Simulation summary

At the r²SCAN+rVV10 level, monoclinic AlB2P3O12 (Cc) shows a calculated direct band gap of 7.02 eV.
According to r2SCAN, rhombohedral Li2NiRu3Si2 (R-3m) (remark: the magnetic order is undecided) has a largest atomic magnetic moment of 0.48 μ_B, a magnetic polarization J of 0.12 T, a modulus of the electron spin polarization P(E_F) of 27 % and an energetic preference for ferromagnetism over the lowest-lying alternative ordering of 1.3 meV per magnetic atom.